We ran r²SCAN on wurtzite BeO in P63mc (temperature: 300) and found that its largest eigenvalue of κ_lat (r2SCAN, phonon BTE, T = 300 K) is 380.85 W m-1 K-1, its directionally averaged lattice thermal conductivity κ_l at room temperature for a monoisotopic composition (Peierls–Boltzmann equation, r2SCAN) is 386.71 W m-1 K-1, its 4-phonon to total scattering rate ratio for heat-carrying modes (phonon BTE, r2SCAN, 300 K) is 5.1 %, its mean free path above which phonons carry half of the heat at room temperature (Boltzmann transport, r²SCAN) is 103.1 nm, its aa component of the lattice thermal conductivity tensor at room temperature (BTE with r2SCAN force constants) is 380.85 W m-1 K-1 and its κ_lat,b (300 K, BTE, r2SCAN) is 380.85 W m-1 K-1. As measured, it has a thermal conductivity of 370 W/(m K) (bromellite, in the basal plane). We ran r2SCAN+rVV10 on Sn3In in Pm-3m and found that its mean atomic volume is 26.6 Å3/atom.